compound	space group	system	method	result
orthorhombic Y5PAs4	Immm	-	PET-MAD-S 1.6 (machine-learned potential)	wavenumber of the lowest-lying optical phonon at the Brillouin zone centre (negative if imaginary) 77.20 cm⁻¹
Sc2Hf2Pd9Pt3	C2/m	-	PET-OMat-S (machine-learned potential)	wavenumber of the lowest-lying optical phonon at the Brillouin zone centre (negative if imaginary) 80.88 cm⁻¹
trigonal TiV3Sn2Ge2	P3m1	-	PET-OMat-S (machine-learned potential)	wavenumber of the lowest-lying optical phonon at the Brillouin zone centre (negative if imaginary) 86.30 cm⁻¹
orthorhombic SrYAuSe3	Cmcm	-	PET-OMAD-S (machine-learned potential)	wavenumber of the lowest-lying optical phonon at the Brillouin zone centre (negative if imaginary) 26.72 cm⁻¹
orthorhombic MnFeGe	Pmmn	-	MACE-MPA-0 (machine-learned potential)	wavenumber of the lowest-lying optical phonon at the Brillouin zone centre (negative if imaginary) 74.63 cm⁻¹
Sr2PdGa3	Fmmm	-	PET-MAD-S 1.6 (machine-learned potential)	wavenumber of the lowest-lying optical phonon at the Brillouin zone centre (negative if imaginary) 56.75 cm⁻¹
trigonal NbCrSi3C5	P3m1	-	SevenNet-l3i5 (machine-learned potential)	wavenumber of the lowest-lying optical phonon at the Brillouin zone centre (negative if imaginary) 66.88 cm⁻¹
trigonal Co6IrGe4	P3m1	-	PBEsol	wavenumber of the lowest-lying optical phonon at the Brillouin zone centre (negative if imaginary) 49.89 cm⁻¹
rhombohedral As	-	(0001) biaxial strain, ε = +2.4%	r2SCAN+D3(BJ)	wavenumber of the lowest-lying optical phonon at the Brillouin zone centre (negative if imaginary) 161.4 cm⁻¹
monoclinic SbIn3S4Te2	Cm	-	PET-MAD-S 1.6 (machine-learned potential)	wavenumber of the lowest-lying optical phonon at the Brillouin zone centre (negative if imaginary) 23.88 cm⁻¹
monoclinic CuBSSe	Cc	-	PBEsol	wavenumber of the lowest-lying optical phonon at the Brillouin zone centre (negative if imaginary) 86.78 cm⁻¹; strong-absorption onset (α = 10 μm⁻¹) 2.618 eV; R(589 nm) 32.13 %; n at 589 nm 3.617; optical extinction coefficient at a wavelength of 589 nm 0.042; n at 193 nm 2.634
hexagonal TlAs2	P6/mmm	-	LDA	wavenumber of the lowest-lying optical phonon at the Brillouin zone centre (negative if imaginary) 53.56 cm⁻¹
cubic MnIrCoGe	F-43m	-	PET-OMat-S (machine-learned potential)	wavenumber of the lowest-lying optical phonon at the Brillouin zone centre (negative if imaginary) 165.7 cm⁻¹
hexagonal YGaGe	P63/mmc	-	HSE06	wavenumber of the lowest-lying optical phonon at the Brillouin zone centre (negative if imaginary) -68.94 cm⁻¹
Ag7Pb3	C2/m	-	SevenNet-0 (machine-learned potential)	wavenumber of the lowest-lying optical phonon at the Brillouin zone centre (negative if imaginary) 28.27 cm⁻¹
tetragonal Sn5SSe3Te	I4mm	-	MACE-MPA-0 (machine-learned potential)	wavenumber of the lowest-lying optical phonon at the Brillouin zone centre (negative if imaginary) -81.41 cm⁻¹